Simulation summary

According to HSE06, a 2D form of BiSbSnTe4 (R3m) (1 ML) has a calculated band gap of 0.91 eV. At the HSE06@PBE level, Ca4SeS3 (Pm-3m) shows a calculated band gap of 3.36 eV.